{"formula": "PbGe", "sg": "F-43m, no. 216", "xc": "DFT-PBE", "lattice constant a [Å]": 6.444, "density [g/cm³]": 6.946, "mean distance to the nearest neighbour [Å]": 2.790, "shortest distance between two atoms [Å]": 2.790}
{"formula": "CuHfTiSb3", "sg": "Pmm2, no. 25", "xc": "DFT-PBEsol", "lattice constant a [Å]": 3.761, "lattice constant b [Å]": 3.847, "lattice constant c [Å]": 8.333}
{"formula": "Hf3CN2", "sg": "Immm, no. 71", "xc": "DFT-PBE", "lattice constant a [Å]": 3.237, "lattice constant b [Å]": 4.567, "lattice constant c [Å]": 9.713, "density [g/cm³]": 13.31, "mean distance to the nearest neighbour [Å]": 2.276, "shortest distance between two atoms [Å]": 2.268}
{"formula": "KNaH2", "case": "(110) slab, about 10 Å thick ({100} on the underlying cubic axes)", "xc": "DFT (LDA)", "lattice constant a [Å]": 5.131, "lattice constant b [Å]": 5.139, "height between the outermost atoms [Å]": 8.094}